| Crystal | Symmetry | Case | Functional | Remark | Highest phonon wavenumber at q = 0 (without LO–TO splitting) [1/cm] |
|---|---|---|---|---|---|
| Zn₃HgS₃Te | Pmm2, orthorhombic | on the lattice of Cd3HgS3Te | PET-MAD-S 1.6 (machine-learned potential) | without LO-TO splitting | 240 |
| CdI2-type vanadium(II) iodide | - | -3% uniaxial strain along [1-100] | r2SCAN+D3(BJ) | without LO-TO splitting | 213 |